Computed values

We ran HSE06 on r2SCAN+rVV10 geometries on vacancy-compensated monoclinic P21/c ZrO2 (12.5 cation% La, 3.12% of O sites vacant) with the dopants in successively filled adjacent cation layers perpendicular to [010] of the polar phase (fully relaxed Zr28La4O62 supercell) (remark: not checked against measurements) and found that its calculated Eg (counting any defect levels) is 4.87 eV.